Within LAK on r2SCAN geometries, a Ga atom (bonded to 4 O; 3.83 Å from the defect) at an O vacancy holding one H (charge +1; as H on metal; the missing O was bonded to 1 In, 1 Ga and 1 Zn; nearest metals Zn at 2.0 Å, Ga at 2.0 Å, In at 2.5 Å, Ga at 2.7 Å and Ga at 3.1 Å) in a-InGaZnO₄ (remark: such values missed their lab check; a learned potential made the glass) is found to have a gallium-71 quadrupolar coupling C_Q of 28.5 MHz.